Compound & Symmetry & System & Method & Remark & Transition level above valence band (-1/-2) [eV] & Transition level below conduction band (-1/-2) [eV] \\
\hline
monoclinic hafnia & P2$_{1}$/c & C in an interstitial position (C$_\text{i}$), net spin 1 μB at charge -1 and 0 μB at charge -2, in a metastable form at charge -1 & HSE & one charge is never the lowest (negative U) & 3.39 & 2.33 \\